DFT results

Cd3 S1 Se2 Te1 Zn1 [P1, #1]
functional: hybrid DFT (HSE06)
remark: doubtful: it includes the strain energy of another functional's geometry
energy of mixing from Zn4SSe2Te and Cd4SSe2Te in the I-4 structure: 4.454 meV/atom